First-principles data

According to DFT (r2SCAN), Mg-site In in CuYMg in Pbcm (1 of 8 replaced) has a lattice constant a of 5.430 Å, a lattice constant b of 8.193 Å, a lattice constant c of 5.717 Å, a mean distance from the doped site to its 6 nearest neighbours of 2.873 Å and a change in volume per atom of -0.184 %. According to DFT (r2SCAN), Ga₅Ni in I4/mcm has a lattice constant a of 6.261 Å and a lattice constant c of 9.633 Å. According to DFT (r2SCAN), Sc-site Ta (next to 4 In and 8 Sc) in GaInSc₆ in P4/mmm (1 of 24 replaced) has a lattice constant a of 4.442 Å, a lattice constant c of 8.824 Å, a mean distance from the doped site to its 12 nearest neighbours of 3.101 Å and a change in volume per atom of -1.316 %. At the r²SCAN+rVV10 level, N substituting for S in TlCuS in P4/nmm (1 in 8) shows a lattice constant a of 3.786 Å, a lattice constant c of 8.569 Å, a mean distance from the doped site to its 4 nearest neighbours of 1.931 Å and a change in volume per atom of -0.007 %. At the DFT (r2SCAN) level, Zr substituting for Nb (next to 2 Al, 6 Mo and 6 Nb) in Nb6Mo5Al in C2/m (1 in 12) shows a lattice constant a of 7.920 Å, a lattice constant b of 13.73 Å, a lattice constant c of 4.545 Å, a mean distance from the doped site to its 14 nearest neighbours of 3.009 Å and a change in volume per atom of 0.852 %. According to rVV10, InSbSe₄ in P2/m has a lattice constant a of 5.496 Å, a lattice constant b of 4.036 Å and a lattice constant c of 7.103 Å. At the DFT (r2SCAN) level, P-site Si (site 1 of 3) in Al₂Ga₄P₃As₃ in Pm (1 of 6 replaced) shows a lattice constant a of 6.779 Å, a lattice constant b of 3.953 Å, a lattice constant c of 9.728 Å, a mean distance from the doped site to its 4 nearest neighbours of 2.404 Å and a change in volume per atom of 0.887 %. At the DFT (r2SCAN) level, Ge-site Al (next to 4 Co, 1 Pd and 4 Pt) in Co₂PtPdGe₂ in P4mm (1 of 8 replaced) shows a lattice constant a of 3.606 Å, a lattice constant c of 6.294 Å, a mean distance from the doped site to its 9 nearest neighbours of 2.497 Å and a change in volume per atom of 0.218 %. At the DFT (r2SCAN) level, Bi substituting for Te (next to 1 Cd, 1 Hg and 2 Mg) in Mg2CdHgTe4 in Amm2 (1 in 16) shows a lattice constant a of 4.583 Å, a lattice constant b of 9.230 Å, a lattice constant c of 13.13 Å, a mean distance from the doped site to its 4 nearest neighbours of 2.858 Å and a change in volume per atom of 0.500 %. At the DFT (r2SCAN) level, Al-site Ga (site 5 of 6) in Al₃P₂As in Pm (1 of 12 replaced) shows a lattice constant a of 6.791 Å, a lattice constant b of 3.920 Å, a lattice constant c of 9.595 Å, a mean distance from the doped site to its 4 nearest neighbours of 2.408 Å and a change in volume per atom of -0.074 %. At the DFT (r2SCAN) level, Ge substituting for P in Al4N3P in P3m1 (1 in 4) shows a lattice constant a of 3.230 Å, a lattice constant c of 11.00 Å, a mean distance from the doped site to its 4 nearest neighbours of 2.363 Å and a change in volume per atom of -0.100 %. At the hybrid DFT (HSE06) level, Al₂In₂PAs₃ in P3m1 shows a lattice constant a of 4.115 Å, a lattice constant c of 13.57 Å, a density of 4.501 g/cm³, a mean distance to the nearest neighbour of 2.489 Å and a shortest distance between two atoms of 2.383 Å. At the DFT (r2SCAN) level, P-site Ni in chalcopyrite-type CuPN₂ (1 of 8 replaced) shows a lattice constant a of 4.461 Å, a lattice constant c of 7.842 Å, a mean distance from the doped site to its 4 nearest neighbours of 1.899 Å and a change in volume per atom of 1.961 %. At the DFT (r2SCAN) level, Ba-site Sr in TaLaBa₂O₆ in C2/m (1 of 8 replaced) shows a lattice constant a of 10.49 Å, a lattice constant b of 6.081 Å, a lattice constant c of 6.152 Å, a mean distance from the doped site to its 5 nearest neighbours of 2.643 Å and a change in volume per atom of -0.755 %. According to DFT (PBEsol), florenskyite (FeTiP) has a lattice constant a of 5.929 Å, a lattice constant b of 3.581 Å, a lattice constant c of 6.720 Å, a density of 6.271 g/cm³, a mean distance to the nearest neighbour of 2.320 Å and a shortest distance between two atoms of 2.212 Å. According to hybrid DFT (HSE06), Ti substituting for Bi in LuBiO3 in Pnma (12.5% Ti) has a lattice constant a of 6.044 Å, a lattice constant b of 8.236 Å, a lattice constant c of 5.728 Å, a mean distance from the doped site to its 3 nearest neighbours of 1.840 Å and a change in volume per atom of -1.433 %. According to DFT (r2SCAN), Co-site Cu in Co₄IrTi in F4̄3m (1 of 16 replaced) (remark: doubtful) has a lattice constant a of 6.630 Å, a mean distance from the doped site to its 6 nearest neighbours of 2.371 Å and a change in volume per atom of 0.251 %. At the DFT (r2SCAN) level, W-site Sb (site 3 of 3) in W₃V₂C₂N₃ in P3m1 (1 of 12 replaced) shows a lattice constant a of 2.860 Å, a lattice constant c of 13.86 Å, a mean distance from the doped site to its 6 nearest neighbours of 2.292 Å and a change in volume per atom of 1.405 %. At the DFT (r2SCAN) level, WNa₆P₄ in P6₃mc shows a lattice constant a of 9.115 Å and a lattice constant c of 7.143 Å. At the hybrid DFT (HSE06) level, Mo-site W in scheelite-type barium molybdate(VI) (1 of 4 replaced) shows a lattice constant a of 5.630 Å, a lattice constant c of 12.79 Å, a mean distance from the doped site to its 4 nearest neighbours of 1.775 Å and a change in volume per atom of 0.180 %. At the r²SCAN+D3(BJ) level, WMoS3Te in Pm shows a lattice constant a of 5.609 Å, a lattice constant b of 3.257 Å and a lattice constant c of 13.13 Å. According to DFT (PBEsol), Hf-site Mn in Ti₃HfC₂ in P3̄m1 (doped with 25% manganese) has a lattice constant a of 6.117 Å, a lattice constant c of 4.933 Å, a mean distance from the doped site to its 3 nearest neighbours of 1.969 Å and a change in volume per atom of -3.222 %. According to DFT (r2SCAN), S-site P in spinel cadmium thiochromite in Fd3̄m (doped with 12.5% phosphorus) has a lattice constant a of 10.28 Å, a mean distance from the doped site to its 4 nearest neighbours of 2.427 Å and a change in volume per atom of -0.031 %. According to DFT (r2SCAN), Ge-site Pb in Co₅Ge₃ in P6₃/mcm (1 of 12 replaced) has a lattice constant a of 6.948 Å, a lattice constant c of 4.802 Å, a mean distance from the doped site to its 9 nearest neighbours of 2.641 Å and a change in volume per atom of 3.794 %.